Calculated properties

single gas-phase pair of neutral Mn and Ir atoms, lowest-lying state found, taken as positive with the positive pole at Ir / scalar-relativistic r2SCAN / dipole moment (0.3 Å apart) 0.44 D / dipole moment (0.35 Å apart) 0.27 D / dipole moment (0.4 Å apart) -2.10 D / dipole moment (0.45 Å apart) -1.47 D / dipole moment (0.5 Å apart) -1.02 D / dipole moment (0.6 Å apart) 1.07 D